Relaxed structures from a DFT study of the aqueous cleavage of the Si-N bond of Si(NH2)2(OH)-N(SiH3)2 (a cluster model of silicon nitride) by H2F3⁻; 3 further explicit waters

They can include metastable forms and fragments. Learned potentials proposed many of the starting structures.

The reactants' complex (3 F, 19 H, 3 N, 4 O and 3 Si atoms, charge -1, singlet), relaxed in B3LYP-D4 in a continuum of water:
32
pbc="F F F"
N 1.367 0.07 1.953
Si 0.115 -0.52 0.989
N 0.64 -0.046 -0.693
O -1.396 0.063 1.105
N 0.006 -2.223 1.128
Si 1.487 -3.141 1.312
Si -1.568 -2.995 1.103
F -1.378 -0.708 -2.492
F -2.491 1.29 -2.64
F 0.666 2.634 -0.782
O -0.257 2.808 -3.295
O -1.897 2.295 -0.192
O 2.326 2.878 1.22
H 1.429 -0.195 2.934
H 1.774 0.997 1.787
H 1.549 -0.441 -0.957
H 0.718 1.006 -0.783
H -1.639 0.93 0.65
H 2.532 -2.58 0.422
H 1.224 -4.548 0.933
H 1.989 -3.111 2.709
H -1.347 -4.459 1.172
H -2.394 -2.588 2.264
H -2.304 -2.673 -0.142
H -1.927 0.234 -2.571
H -0.055 -0.35 -1.41
H -1.088 2.305 -3.168
H 0.152 2.795 -2.398
H -2.218 1.972 -1.065
H -0.96 2.56 -0.375
H 3.221 2.903 0.85
H 1.723 2.835 0.431

The products' complex (3 F, 19 H, 3 N, 4 O and 3 Si atoms, charge -1, singlet), relaxed in B3LYP-D4 in a continuum of water:
32
pbc="F F F"
N 0.514 0.822 -0.404
Si 2.053 1.303 0.655
N 1.739 -0.169 1.955
O 0.939 2.266 1.606
N -2.298 -0.967 -1.264
Si -3.471 0.264 -0.987
Si -1.688 -1.581 -2.753
F 3.408 1.722 1.594
F 2.355 2.573 -0.443
F -0.572 -1.406 0.927
O 2.93 0.136 -0.317
O -1.442 0.804 2.311
O 1.524 -2.354 -0.583
H -0.151 1.597 -0.453
H 0.787 0.598 -1.364
H 0.91 -0.746 1.726
H 2.54 -0.803 1.996
H 1.36 2.68 2.372
H -4.375 0.327 -2.163
H -2.879 1.619 -0.798
H -4.263 -0.039 0.234
H -1.408 -3.036 -2.643
H -0.421 -0.926 -3.189
H -2.705 -1.349 -3.809
H -1.233 -0.04 1.852
H -0.662 1.373 2.128
H 3.846 0.02 -0.031
H 0.003 0.004 -0.033
H 1.595 0.196 2.899
H -1.734 -1.218 -0.432
H 0.723 -2.132 -0.058
H 2.074 -1.541 -0.532

An intermediate (3 F, 19 H, 3 N, 4 O and 3 Si atoms, charge -1, singlet), relaxed in B3LYP-D4 in a continuum of water:
32
pbc="F F F"
N -0.762 0.397 -0.568
Si 0.437 -0.143 0.881
N 0.525 -1.939 0.05
O 1.762 0.377 -0.122
N 0.229 1.474 1.698
Si 1.29 2.75 1.235
Si -0.988 1.669 2.901
F 1.465 -0.795 2.075
F -0.962 -0.768 1.686
F -1.526 -1.956 -1.873
O 0.243 -1.766 -3.734
O 1.859 0.36 -2.869
O -3.023 -2.133 0.306
H -1.105 -0.377 -1.167
H -2.417 -1.675 0.916
H 0.391 -2.664 0.759
H -0.184 -2.105 -0.687
H 2.627 0.126 0.23
H 1.159 3.16 -0.19
H 0.951 3.96 2.037
H 2.731 2.482 1.495
H -0.858 0.727 4.046
H -0.899 3.04 3.475
H -2.374 1.53 2.373
H 1.441 -2.103 -0.372
H -1.589 0.858 -0.182
H -0.485 -1.853 -3.054
H -0.206 -1.559 -4.567
H 1.822 0.342 -1.884
H 1.283 -0.381 -3.162
H -2.528 -2.114 -0.551
H -0.311 1.078 -1.184

An intermediate (3 F, 19 H, 3 N, 4 O and 3 Si atoms, charge -1, singlet), relaxed in B3LYP-D4 in a continuum of water:
32
pbc="F F F"
N 1.133 0.896 -0.961
Si -0.487 0.746 -0.374
N 0.276 0.162 1.375
O -1.414 -0.655 -0.252
N -1.251 2.143 0.387
Si -2.865 1.978 0.994
Si -0.365 3.63 0.423
F -1.099 1.044 -1.95
F 3.481 -2.534 0.008
F 1.792 -2.299 1.536
O 0.127 -3.546 -2.112
O 2.094 -1.565 -2.135
O -0.589 -3.168 0.599
H 1.282 1.425 -1.817
H 1.922 1.009 -0.328
H -0.474 -0.025 2.047
H 0.858 0.89 1.799
H -1.97 -0.814 -1.028
H -3.811 1.528 -0.061
H -2.934 0.983 2.098
H -3.328 3.287 1.514
H 0.916 3.475 1.164
H -1.177 4.669 1.099
H -0.023 4.11 -0.942
H 2.682 -2.425 0.746
H 0.852 -0.697 1.342
H 0.807 -2.836 -2.174
H -0.149 -3.513 -1.17
H 2.666 -1.919 -1.421
H 1.711 -0.742 -1.745
H -0.956 -2.288 0.359
H 0.291 -2.948 0.979

An intermediate (3 F, 19 H, 3 N, 4 O and 3 Si atoms, charge -1, singlet), relaxed in B3LYP-D4 in a continuum of water:
32
pbc="F F F"
N -0.397 0.097 -1.347
Si -0.008 0.848 0.369
N 0.624 1.882 1.924
O 1.252 -0.158 0.647
N -1.544 0.473 1.103
Si -2.95 1.434 0.734
Si -1.619 -0.828 2.26
F 1.732 0.595 -2.963
F 0.013 2.308 -0.397
F 1.655 -2.385 -0.402
O 3.32 1.212 -0.988
O -0.748 -2.897 -1.206
O 2.496 -1.923 -2.891
H -0.596 -0.916 -1.314
H -1.217 0.535 -1.777
H 0.005 2.665 2.156
H 0.7 1.303 2.767
H 1.393 -1.047 0.168
H -2.924 2.744 1.437
H -4.168 0.698 1.142
H -3.001 1.706 -0.724
H -0.566 -0.668 3.295
H -2.948 -0.802 2.914
H -1.423 -2.152 1.618
H 0.183 -2.797 -0.859
H 2.744 1.006 -1.777
H 2.873 0.741 -0.263
H 0.402 0.25 -2.013
H 1.555 2.281 1.765
H 2.219 -2.144 -1.969
H 2.228 -0.972 -2.983
H -1.286 -3.088 -0.424

An intermediate (3 F, 19 H, 3 N, 4 O and 3 Si atoms, charge -1, singlet), relaxed in B3LYP-D4 in a continuum of water:
32
pbc="F F F"
N -1.534 0.833 0.094
Si 0.022 0.285 1.069
N 1.503 -0.218 2.221
O 1.124 0.808 -0.093
N 0.031 -1.512 0.168
Si -0.439 -2.913 1.186
Si 1.453 -1.669 -0.928
F -1.019 -0.433 2.212
F -0.045 1.757 1.935
F -1.938 -1.304 -1.54
O -0.177 4.065 0.203
O -1.182 0.537 -3.352
O 0.088 2.399 -1.859
H -1.919 0.081 -0.514
H -0.78 -1.458 -0.539
H 2.153 0.572 2.278
H 1.193 -0.418 3.177
H 0.777 1.43 -0.821
H -1.888 -2.865 1.457
H -0.133 -4.151 0.432
H 0.362 -2.909 2.428
H 1.304 -0.875 -2.156
H 2.711 -1.432 -0.193
H 1.464 -3.101 -1.335
H 2.068 -1.019 1.924
H -2.277 1.135 0.728
H -0.075 3.491 -0.618
H -0.11 3.421 0.93
H -0.71 1.224 -2.799
H -1.454 -0.164 -2.713
H 0.75 2.784 -2.451
H -1.321 1.62 -0.53

An intermediate (3 F, 19 H, 3 N, 4 O and 3 Si atoms, charge -1, singlet), relaxed in B3LYP-D4 in a continuum of water:
32
pbc="F F F"
N -1.293 -0.544 -2.576
Si -0.126 -0.512 -1.201
N -1.448 0.09 0.091
O -0.429 -2.122 -0.64
N 1.253 -0.313 0.378
Si 2.886 0.191 -0.151
Si 1.259 -1.767 1.426
F 0.202 1.146 -1.496
F 1.255 -0.978 -2.103
F 0.001 1.493 2.044
O -1.037 0.257 4.085
O -3.522 0.901 -2.036
O 0.619 3.298 0.236
H -0.924 -0.075 -3.405
H 0.89 0.45 0.996
H -1.07 0.703 0.836
H -2.193 0.609 -0.39
H 0.026 -2.791 -1.169
H 3.537 0.835 1.018
H 2.854 1.153 -1.263
H 3.654 -1.023 -0.503
H -0.054 -1.954 2.07
H 1.756 -2.954 0.707
H 2.244 -1.472 2.505
H -1.902 -0.702 0.555
H -1.54 -1.491 -2.866
H -1.085 -0.672 3.816
H -0.632 0.723 3.304
H -2.709 0.35 -2.303
H -3.376 1.771 -2.436
H 0.511 2.698 -0.524
H 0.393 2.706 0.997
